Simulation summary

2D Ga2S3 monolayer of the α-In2Se3 structure type, in a form with sixfold metals and the middle anion moved along a lattice vector, on the polar form's lattice by r²SCAN (remark: not checked against measurements) -> energy relative to the polar form 75.21 meV per 5-atom cell
2D In2S3 monolayer of the α-In2Se3 structure type, at +4% biaxial strain, in a form that is polar, but stacked as AbBaC, on the polar form's lattice by r²SCAN (remark: not checked against measurements) -> energy relative to the polar form 2.88 meV per 5-atom cell